Computed values

DFT-PBEsol predicts that YGaAlN3 (space group Imm2) has an electron effective mass of 0.18 electron masses.